Computed values

## Si dangling bond (backed by three O) with added SH near the interface of SiO2 on Si0.75Ge0.25(001) strained to Si, 3.6 Å into the amorphous SiO2 from interface 2
HISS results
remark: one site in one model; the site was built around H, so may be tight; a lower structure may be missing; its depth differs with its charge; not checked against measurements
BE relative to a free SH radical (positive = bound), charge state 0 initial and final: 4.01 eV
SH binding energy (positive = bound), free-radical reference, Fermi level at the top of the Si0.75Ge0.25 valence band: 4.00 eV
SH binding energy vs. the free radical, positive when bound, EF at Si0.75Ge0.25 mid-gap: 4.01 eV
binding energy of SH (positive for bound) referenced to the free SH radical, EF at the conduction-band minimum of Si0.75Ge0.25: 4.01 eV

## near-interface O vacancy with added SH, for a-SiO2 on a-InGaZnO4, 1.3 Å into the amorphous InGaZnO4 from interface 1
r2SCAN results
remark: one site in one model; the passivant doesn't stay bonded at the defect; includes a wider rearrangement of the stack; not checked against measurements
BE relative to a free SH radical (positive = bound), charge state +1 initial and final: 3.82 eV